DFT results

When the (100) face of ordered In0.5Al0.5Sb [P-4m2] (d_slab = 15.7 Å) is calculated with DFT (PBEsol), the electron affinity is 4.15 eV.
We ran PET-OMat-S+D3(BJ) (machine-learned potential) on a germanium substitutional on arsenic (next to 2 Al and 2 B) in Al3B2As5 [Cm] (1 in every 25 substituted) and found that its substitution energy is 0.83 eV.
We ran DFT-LDA on neutral interstitial magnesium in Ca2MgPt7P3 [I-4m2] (supercell of 26 atoms) and found that its density of states within about 0.4 eV of the Fermi level is 0.316 states/eV per atom.
We ran DFT (PBEsol) on the (001) face of huanzalaite (MgWO4) (d_slab = 7.4 Å) and found that its mean distance to the nearest neighbour is 1.850 Å, its distance between the film's outermost nuclei is 6.786 Å and its shortest distance between two atoms is 1.767 Å.
We ran DFT-LDA on a neutral Te-on-S antisite (site 5 of 7) in Mo4S7Te [Cm] (24-atom cell, from the pure elements) (remark: doubtful: it includes the strain energy of another functional's geometry) and found that its formation energy is 1.32 eV.
When the (110) face of CaY2Se4 [Imma] (d_slab = 5.8 Å) is calculated with MS1, the ionization energy is 5.53 eV.
We ran r2SCAN meta-GGA on Cu4CoSi2S7 [C2] (remark: not the ground state) and found that its shear modulus (Hill average) is 39.50 GPa, its Young's modulus (Hill average) is 103.2 GPa, its largest spin moment on one atom is 2.308 μB, its Poisson's ratio (Hill average) is 0.307, its longitudinal speed of sound in a polycrystal is 5.931 km/s and its transverse speed of sound in a polycrystal is 3.131 km/s.
When a neutral gadolinium monovacancy (site 3 of 4) in Ba3Gd4O9 [R3] (32-atom supercell, referenced to the pure elements) is calculated with DFT (PBEsol), the formation energy is 11.32 eV.
We ran PET-OMAD-S (machine-learned potential) on Ti4Ta2MoWAl16 [Pm] and found that its elastic Debye temperature is 467.2 K.
When the (110) face of ordered Sr0.5Ca0.5Ag [P4/mmm] (d_slab = 10.6 Å) is calculated with HLE17, the density of states within about 0.2 eV of the Fermi level is 0.751 states/eV per atom.
We ran HSE06 hybrid DFT on a neutral nickel monovacancy in Ta5Ni4P4 [P-1] (26-atom supercell, referenced to the pure elements) (remark: doubtful: it includes the strain energy of another functional's geometry) and found that its formation energy is 1.09 eV.
When Ti4CrPd3 [P4/mmm] is calculated with MACE-MPA-0 (machine-learned potential), the lowest optical phonon at the zone centre (negative if imaginary) is 56.55 cm⁻¹.